DFT results

crystal; case; functional; remark; core-level Hf 4f7/2 binding-energy shift (relative to the substrate's own line) [eV]
bare m-HfO₂(1̄11) surface; "surface Hf atom (bonded to 6 O, and to O of the adsorbate; 1.4 Å below the adsorbate-free surface's top heavy atom; one of 2 alike) beside reacted EtCOOH (split into C3H5O2 (on Hf) and H (on O)), at a coverage of 0.76/nm²"; PBEsol ΔSCF on r2SCAN+rVV10 geometries; "its lab check passed, but had no case like this; other products may be lower; less sure for a transition metal in a compound"; -0.02